DFT results

CsNa2SbSe4 (I-42m) / HSE06 / lattice parameter a: 7.694 angstrom / cell parameter along the c axis: 9.316 angstrom
Pt4Ag5 (I4/mmm) / r2SCAN+SOC / average DOS within approximately ±0.4 eV of the Fermi level: 0.602 states/eV per atom
CsLiCu2Br4 (I222), neutral Cu vacancy, 32-atom cell / LDA (remark: doubtful) / net spin magnetic moment per cell: 0.939 Bohr magnetons
Eu2CN2Cl2(100) slab (C2/m), 9.4 Å film / PBEsol / ⟨dNN⟩: 2.005 angstrom / slab thickness d between the centres of the outermost atoms: 7.390 angstrom / shortest interatomic contact: 1.235 angstrom
EuZnSbF(101) slab (P4/nmm), 7.7 Å film / r2SCAN (remark: doubtful: it includes the strain energy of another functional's geometry) / surface energy per unit area: 0.59 J/m²
CuAl2-type Ta2Ni / r2SCAN / elastic stiffness constant C33: 409.4 GPa / elastic stiffness constant C44: 103.8 GPa / polycrystalline Poisson's ratio ν (Hill average): 0.313 / longitudinal sound speed in the polycrystalline material: 4.910 km/s / polycrystalline transverse sound velocity: 2.563 km/s / Debye temperature from elastic constants: 342.8 K
HfTe2Cl2(001) slab (C2/m), 12.9 Å film / r2SCAN (remark: doubtful: it includes the strain energy of another functional's geometry) / surface energy per unit area: -0.04 J/m²
H8CdCuO4Cl4 (P-1), Br substituting for Cl (2-fold site), 1 in 12 / DD-RSH-CAM (remark: doubtful) / calculated widest band gap in the vicinity of the Fermi level: 6.346 eV
Cs2AgCl3 (Pnma), neutral H at an interstitial site (H_{i}), 48-atom cell / PBEsol (remark: doubtful) / calculated widest band gap in the vicinity of the Fermi level: 1.554 eV
TiSi2C3 (P3m1) / ωB97X / calculated widest band gap in the vicinity of the Fermi level: 6.230 eV / calculated gap between the highest occupied and lowest unoccupied levels: 6.230 eV
WPd5Cu4 (P4/mmm), (101) surface, 11.0 Å film / r2SCAN+SOC / vacuum work function: 4.63 eV
Ti3Ta3V2C4 (P3m1), Mo substituting for Ta (site 2 of 3), 1 in 12 / r2SCAN / lattice parameter a: 3.079 angstrom / cell parameter along the c axis: 18.84 angstrom / mean dopant-site bond length (CN = 6): 2.213 angstrom / lattice volume change on a per-atom basis: -0.200 %
MgZr3N (Pmmm), neutral N vacancy (VN), 30-atom cell / PBEsol / average DOS within approximately ±0.4 eV of the Fermi level: 0.720 states/eV per atom
In4PAs3(11-20) slab (R-3m), 9.9 Å film / HSE06 / calculated VBM–CBM gap: 0.00 eV
Ta3Mn3Co3AlGa2 (Imm2) / AM05 (remark: doubtful: it includes the strain energy of another functional's geometry) / TaMnCoGa–TaMnCoAl mixing energy (F-43m endmembers as reference): -0.733 meV atom⁻¹
In2AlN2As(100) slab (Imm2), 7.3 Å film / PBEsol / IP: 5.28 eV